DFT results

Cs3CuO3 (space group P21/c); r2SCAN+U; formation energy -1.14 eV/atom
hexagonal GeSb4Te7 (space group P-3m1); r2SCAN+rVV10; bulk modulus K 34 GPa
monoclinic ordered CdSe1.5S0.5 (space group No. 6); r2SCAN+rVV10; calculated Eg 0.49 eV
rhombohedral Hf2Zr2AsN4Br2(0001) surface (space group No. 166); r2SCAN+D4; E_vac − EF 5.60 eV
Mn3ScO6 (space group P1); Meep, on r2SCAN with the gap of HSE06; WGP extinction ratio at λ = 193 nm 42.3 dB; transmittance of the wire-grid polarizer at 193 nm 26 %
rhombohedral GaGePN4 (space group No. 146); r2SCAN; modulus of rigidity (G) 97 GPa; tensile modulus 254 GPa
LiCu2VSe4 (space group P-42m), temperature: 300; r2SCAN; c-axis κ_lat at 300 K from first-principles Boltzmann transport (r²SCAN) 4.35 W/(m·K)
cubic Ir8Pt8BeSi7 (space group No. 216); r2SCAN; magnetic moment per atom 0.00 μ_B/atom
tetragonal Be2Al3BS8 (space group No. 81); r2SCAN; calculated Eg 3.07 eV
tetragonal Li2Ti3Pt2AuIn3(101) surface (space group No. 119); r2SCAN (remark: may be polar); specific surface energy 1.62 J/m²
hexagonal Sc3As2Te(0001) surface (space group No. 194); r2SCAN; E_vac − EF 4.57 eV
orthorhombic diholmium tritelluride (space group No. 70); r2SCAN+rVV10; modulus of rigidity (G) 25 GPa; tensile modulus 61 GPa
triclinic InSiPS (space group No. 1); r2SCAN+rVV10; formation energy -0.38 eV/atom
cubic Ba3Sn2O5S2(310) surface (space group No. 199); r2SCAN+rVV10; specific surface energy 0.55 J/m²
orthorhombic InGa2N3 (space group No. 36); HSE06; calculated Eg 2.21 eV
hexagonal BiMgCdAlTe2 (space group No. 186); G0W0 from r2SCAN; G0W0 Fermi surface complexity factor for holes 3.5; hole mass mh at the G_0W_0 level (min. over directions) 0.10 m0; G₀W₀ quasiparticle hole mass in the direction of largest mass 16.38 m0; assured hole complexity factor (G0W0) 3.5; assured hole DOS mass mdh from single-shot GW 0.33 m0